With HSEsol, we obtain for the (101) surface of LuAgTe2 in P-421m (7.7 Å film) a theoretical energy gap of 2.1 eV. With EAM (force field), we obtain for Co₄WTi₅ in P4/mmm, No. 123 an elastic stiffness c44 of 90.26 GPa, a Poisson's ratio from the Hill-averaged bulk and shear moduli of 0.351, an isotropic aggregate V_P of 5.270 km s⁻¹, a transverse sound velocity v_t of the polycrystalline aggregate of 2.522 km s⁻¹ and an elastic Debye temperature θ_D of 344.1 K. Calculations on La₆P₅S(0 1 0) surface in C2/m, No. 12 (t_film = 18.9 Å) with optB88-vdW (remark: doubtful: it includes the strain energy of another functional's geometry) yield an E_surf of 1.5 J/m^2. With DFT-HSE06, we obtain for neutral Mg on the Ge site (Mg_{Ge}) in Rh₃Mg₂Ge₂ in R-3m, No. 166 (relative to the pure elements, supercell of 28 atoms) (remark: doubtful: it includes the strain energy of another functional's geometry) a defect formation enthalpy ΔH_f of 0.7 eV. Calculations on Sn substituting for Bi in Cs2LiBi in Cmcm (1 in 8) with DFT-HSE06 yield a net spin magnetic moment per cell of 1 μ_B and a largest local magnetic moment (spin contribution) of 0.247 μ_B. With DFT-r2SCAN, we obtain for the (010) surface of La2PtAs in Cmcm (11.8 Å film) a density of states within about 0.2 eV of the Fermi energy of 0.555 states/eV per atom. Calculations on Cd₂AgCe(1 1 0) surface in Fm-3m, No. 225 (t_film = 5.0 Å) with HISS (remark: doubtful: it includes the strain energy of another functional's geometry) yield an E_surf of 0.7 J/m^2. With BEEF-vdW, we obtain for ordered GaP₀.₅Sb₀.₅ in Pmc2₁, No. 26 a theoretical energy gap of 0.0 eV. Calculations on Hg replacing Al (Hg_{Al}) in Al₄RhSrSi₂ in P4/mmm, No. 123 (substitution level 1/16) with DFT-r2SCAN yield an energy of substitution of 1.1 eV. With optPBE-vdW, we obtain for InCuAg₄(1 1 0) surface in P4/mmm, No. 123 (t_film = 4.2 Å) (remark: doubtful: it includes the strain energy of another functional's geometry) an E_surf of 0.8 J/m^2. Calculations on Au₂Pd(11-20) surface in R-3m, No. 166 (t_film = 5.7 Å) with DFT-r2SCAN yield a density of states within about 0.2 eV of the Fermi energy of 0.526 states/eV per atom. Calculations on Sb substituting for Si in Cu2MnSiSe4 in I-42m (1 in 4) with DFT-r2SCAN yield a theoretical E_LUMO − E_HOMO of 0.000 eV. With r²SCAN+SOC, we obtain for Ga replacing Si (Ga_{Si}) (site 1 of 3) in Pt₃FeY₂Si₄ in C222, No. 21 (substitution level 1/12) (remark: doubtful: the average over energy may be far from the value at the Fermi level itself, and can even change the other way) a density of states within about 0.4 eV of the Fermi energy of 0.387 states/eV per atom. Calculations on GaZr₃O in Cmcm, No. 63 with DFT-PBEsol yield an elastic Debye temperature θ_D of 426.2 K. With DFT-HSE06, we obtain for VTi₃Zr₂N₈ in Cm, No. 8 (remark: doubtful: the cell and its end members may not have kept one structure) an energy of mixing ΔE_mix (reference states: ZrTi₂N₄ and ZrV₂N₄, both in space group Cmcm) of -15.30 meV atom⁻¹. Calculations on a neutral Ir-on-Rh antisite in Ir2Rh in P4/mmm (54-atom cell) with DFT-r2SCAN yield a density of states within about 0.4 eV of the Fermi energy of 1.007 states/eV per atom. Calculations on RuCs₄O₄(0 1 0) surface in C2/m, No. 12 (t_film = 9.9 Å) with DFT (LDA) (remark: doubtful: it includes the strain energy of another functional's geometry) yield an E_surf of 0.5 J/m^2. With DFT-r2SCAN, we obtain for the (10-10) surface of IrNi in R-3m (4.6 Å film) a density of states within about 0.2 eV of the Fermi energy of 1.744 states/eV per atom. With MGGAC, we obtain for GaRhSr₂(11-20) surface in R3m, No. 160 (t_film = 10.7 Å) a density of states within about 0.2 eV of the Fermi energy of 0.672 states/eV per atom. With DFT-PBEsol, we obtain for Au₂Ag₂AsF(0 1 0) surface in Fdd2, No. 43 (t_film = 3.6 Å) a nearest-neighbor distance averaged over all atoms of 2.280 Å, a z_max − z_min of the slab's atomic positions of 2.936 Å and a minimum atomic pair distance r_min of 2.106 Å. Calculations on GeSi₂(0 0 1) surface in Pmna, No. 53 (H-terminated 5.5 Å slab) with DFT-HSE06 yield an electron affinity of 2.9 eV. With DFT-r2SCAN, we obtain for ScAgZn2 in F-43m a mean atomic volume of 17 Å³ per atom. With MS-PBEl, we obtain for LaN₂(1 1 0) surface in Fm-3m, No. 225 (t_film = 8.1 Å) (remark: doubtful: the cells may differ in a second way, such as a distortion that only some of them made, so their differences needn't come from the stated change) an electron work function of 1.6 eV. With HSE03, we obtain for the (11-20) surface of Ti2PtAgAl2 in P-6m2 (4.4 Å film) an electron work function of 4.5 eV.